Computed values

* an extra Cu atom in amorphous Nb2O5, mean over cells' lowest sites: HSE06 on r2SCAN geometries (remark: not checked against measurements; a learned potential made the glass) trap level E_t − E_v (2+/1+) 2.74 eV
* α-quartz silica (P3221), Se(O): r2SCAN with HSE06 band edges (remark: a charge may not be stable; an unsure finite-size correction; the carriers may be the host's own; the host's gap may be too narrow) trap level E_t − E_v (2+/1+) 0.03 eV, trap depth E_c − E_t (2+/1+) 7.76 eV
* an adatom of Sb on free-standing monolayer InSe: dielectric-dependent range-separated hybrid r2SCAN (remark: the same atoms are lower as another defect; such values missed their lab check) trap level E_t − E_v (0/1-) 1.97 eV, trap depth E_c − E_t (0/1-) 1.21 eV, charge-state transition energy E(0/-1) on the absolute vacuum scale -4.98 eV
* macedonite (lead titanate), C(O), on the 2c site with 2 Ti neighbours at a mean 1.97 Å: HSE06 (remark: the host's gap is unsure) trap level E_t − E_v (4+/2-) 1.85 eV, trap depth E_c − E_t (4+/2-) 1.30 eV
* zinc-blende AlP (F-43m), Sn on Al's site: DD-RSH-CAM + a hydrogenic model with r2SCAN's band mass (remark: this method missed its lab check) trap level E_t − E_v (1+/0) 2.44 eV, trap depth E_c − E_t (1+/0) 0.05 eV
* NH on P's site in free-standing monolayer phosphorene: dielectric-dependent range-separated hybrid r2SCAN (remark: such values missed their lab check) trap level E_t − E_v (1+/0) 0.26 eV, trap depth E_c − E_t (1+/0) 1.89 eV, charge-state transition energy E(+1/0) on the absolute vacuum scale -5.50 eV, trap level E_t − E_v (0/1-) 1.36 eV, trap depth E_c − E_t (0/1-) 0.79 eV, charge-state transition energy E(0/-1) on the absolute vacuum scale -4.40 eV
* monoclinic zirconia (P21/c), Cr(Zr): HSE06 (remark: less sure for a partly filled d or f shell; the host's gap may be too narrow; this method missed its lab check) trap level E_t − E_v (1-/2-) 4.40 eV, trap depth E_c − E_t (1-/2-) 0.87 eV
* zinc-blende indium arsenide (F-43m), Pt(In): DD-RSH-CAM (remark: spin-orbit coupling matters here, and is left out; less sure for a partly filled d or f shell; this method missed its lab check) trap level E_t − E_v (1+/0) 0.28 eV, trap depth E_c − E_t (1+/0) 0.25 eV
* Sn_Hf point defect in suspended monolayer 1T-HfSe2: r2SCAN+rVV10 + SOC (remark: such values missed their lab check) trap level E_t − E_v (0/1-) 0.57 eV, trap depth E_c − E_t (0/1-) 0.21 eV, charge-state transition energy E(0/-1) on the absolute vacuum scale -5.14 eV, trap level E_t − E_v (1-/2-) 0.93 eV, trap depth E_c − E_t (1-/2-) -0.15 eV, charge-state transition energy E(-1/-2) on the absolute vacuum scale -4.78 eV
* substitutional H on the N site (H_N) in freestanding monolayer h-BN: r2SCAN+rVV10 + SOC (remark: such values missed their lab check) trap level E_t − E_v (2+/1+) -1.02 eV, charge-state transition energy E(+2/+1) on the absolute vacuum scale -7.07 eV, trap level E_t − E_v (1+/0) -0.19 eV, charge-state transition energy E(+1/0) on the absolute vacuum scale -6.23 eV, trap level E_t − E_v (0/1-) 4.86 eV, charge-state transition energy E(0/-1) on the absolute vacuum scale -1.19 eV
* N_O defect in a-In-Ga-Zn-O with a cation ratio of In:Ga:Zn = 2:2:1, at an O site originally bonded to Ga at 1.79 Å, In at 2.10 Å, In at 2.12 Å: r²SCAN (remark: a learned potential made the glass; not checked against measurements, and a related check on crystals missed; one site in one model) trap level E_t − E_v (1+/1-) 0.73 eV
* Mo-substitutional Bi in freestanding ML 2H-MoS2: rev-vdW-DF2 (remark: such values missed their lab check) trap level E_t − E_v (1-/2-) 2.21 eV, trap depth E_c − E_t (1-/2-) -0.48 eV, charge-state transition energy E(-1/-2) on the absolute vacuum scale -3.95 eV
* 2H-MoSe2 (P63/mmc), B on Mo's site: r2SCAN+rVV10 with HSE06 band edges (remark: a lower state may be missing; this method missed its lab check) trap level E_t − E_v (0/1-) 0.61 eV, trap depth E_c − E_t (0/1-) 0.79 eV
* anatase titanium dioxide (I41/amd), N(O)–N(O) pair, in its lowest form at each charge: HSE06 (remark: its two charges lie on unlike sites or axes; not checked against measurements) trap level E_t − E_v (4+/2+) 2.50 eV, pressure coefficient of ε(+4/+2) − E_V -20 meV/GPa, pressure coefficient of the (+4/+2) transition level relative to the conduction band, as depth below the CBM 18 meV/GPa
* cristobalite-like germanium diselenide (I-42d), Cl(Se): DD-RSH-CAM (remark: a charge may not be stable; this method missed its lab check) trap level E_t − E_v (1+/0) 1.60 eV, trap depth E_c − E_t (1+/0) 1.27 eV, trap level E_t − E_v (0/1-) 1.61 eV, trap depth E_c − E_t (0/1-) 1.26 eV
* substitutional N at the O site in amorphous InGaZnO4, at an O site originally bonded to Ga at 1.88 Å, Ga at 1.96 Å, Zn at 2.08 Å, In at 2.28 Å: r²SCAN (remark: a learned potential made the glass; not checked against measurements, and a related check on crystals missed; one site in one model) trap level E_t − E_v (1+/1-) 0.92 eV